First-principles data

C4H12Br4CuN2 (C2/c); rVV10 (remark: without LO-TO splitting); highest Γ-point phonon frequency 3147 cm-1
Ru4Rh2NiAl7 (C2/m), at 6 GPa; r²SCAN; lattice parameter a 12.45 angstrom; b lattice parameter 4.153 angstrom; c-axis lattice parameter 8.805 angstrom; mass per unit volume 8.037 g/cm^3; mean NN distance 2.517 angstrom; smallest first-neighbour distance of ruthenium 2.507 angstrom
BiO2 (I41/amd); optB88-vdW; E_form -1.01 eV atom⁻¹
CS2 (P42/mnm); GW (G0W0 from r²SCAN); calculated bandgap energy 5.42 eV
Sr4Al5Sn (Amm2), on the lattice of Sr4Al5Ga; SevenNet-0 (machine-learned potential); Voigt–Reuss–Hill shear modulus 12.36 GPa; E_VRH 33.20 GPa; Hill-averaged Poisson ratio 0.344; polycrystalline longitudinal elastic wave velocity vl 3.951 km s⁻¹; vt (polycrystal) 1.929 km s⁻¹; elastic Debye temperature θD 207.2 K
HgMg3S3Te (R3m); B3PW91; calculated Eg^dir 1.357 eV
V3Fe4 (I4/mmm); PBEsol+DMFT; largest local d moment surviving at long times in the paramagnet 1.175 Bohr magnetons; maximum short-time (τ = 0) d-shell moment 2.034 Bohr magnetons; quasiparticle mass renormalization 2.609
Ni2Au2In5Bi (P3m1); PBEsol+DMFT; largest local d moment surviving at long times in the paramagnet 0.040 Bohr magnetons; maximum short-time (τ = 0) d-shell moment 0.945 Bohr magnetons; quasiparticle mass renormalization 1.117
CoCrS2Br2, 2D form, +2% uniaxial strain along a shortest lattice vector; HSE06; EA 5.24 eV
Sr2Ir2GeSi (P4mm); PBEsol; E_form -0.69 eV atom⁻¹
Sn9Si2C (P3m1), -2.4% uniaxial strain along [1-100], other dimensions held; optB86b-vdW; calculated bandgap energy 0.00 eV
WB4 (Immm), +3.38% shear strain between [100] and [010]; PET-OMat-S (machine-learned potential); ΔE vs. the undeformed cell 7.507 meV atom⁻¹; τ 8.245 GPa